According to ωB97M-V without VV10//ωB97X-D3(BJ), gaseous Ge(O)H (name: hydridooxogermanium) has a dipole moment μ of 3.48 D.
At the ωB97X-D3(BJ) level, gaseous BCl2NHNH2 shows a μ of 1.54 D.
At the ωB97M-V without VV10//ωB97X-D3(BJ) level, gaseous GeCl3(NH2) (name: aminotrichlorogermane) shows a dipole moment μ of 2.26 D.
According to ωB97M-V without VV10//ωB97X-D3(BJ), gaseous BCl(NH2)2 (name: diaminochloroborane) has a dipole moment μ of 2.78 D.
At the ωB97M-V without VV10//ωB97X-D3(BJ) level, gaseous AlMe2(CF3) (name: dimethyl(trifluoromethyl)aluminium) shows a dipole moment μ of 3.31 D.
According to ωB97M-V without VV10//ωB97X-D3(BJ), gaseous SnCl2(C2H4) (name: dichloro(ethylene)tin) has a dipole moment μ of 3.95 D.
At the ωB97X-D3(BJ) level, gaseous Al(NHSi(OSiH3)3)(CH3CH(CH3)O)(CH3) shows a μ of 1.72 D.
According to ωB97M-V without VV10//ωB97X-D3(BJ), gaseous IrCl2Br (name: bromodichloroiridium) has a dipole moment μ of 0.61 D.